Computed values

Task: estimate the DFT-PBEsol result for Cs2CdZnO3 in Pc (+1% biaxial strain in the (100) plane).
Answer: hole mass (harmonic mean over directions) 1.722 m_e, energy relative to the unstrained cell 0.964 meV/atom and mean in-plane stress, positive in tension 1.045 GPa

Task: estimate the vdW-DF-cx result for rhombohedral TiBaO3 (-2.4% biaxial strain in the (0001) plane).
Answer: hole mass (harmonic mean over directions) 1.144 m_e, energy relative to the unstrained cell 17.11 meV/atom and mean in-plane stress, positive in tension -9.502 GPa

Q: What does DFT-PBEsol give for beta-Li3Sb (+1.2% biaxial strain in the (111) plane)?
A: The hole mass (harmonic mean over directions) is 0.274 m_e, the energy relative to the unstrained cell is 1.348 meV/atom and the mean in-plane stress, positive in tension is 1.157 GPa.

Task: estimate the DFT-PBEsol result for MgSrOS in R3m (at 16 GPa).
Answer: hole mass (harmonic mean over directions) 0.605 m_e

Task: estimate the DFT-r2SCAN result for In2Sc2YN5 in Cmcm.
Answer: hole mass (harmonic mean over directions) 0.585 m_e and energy relative to the I4mm order 2.993 meV/atom

Task: estimate the DFT-r2SCAN result for Mg2C2O3Se3 in C2 (remark: doubtful).
Answer: hole mass (harmonic mean over directions) 1.175 m_e

Task: estimate the mBJ result for MgSiO3 perovskite.
Answer: hole mass (harmonic mean over directions) 1.732 m_e

Q: What does DFT-PBEsol give for ScLaCaO4 in I4mm (remark: doubtful)?
A: The hole mass (harmonic mean over directions) is 1.335 m_e.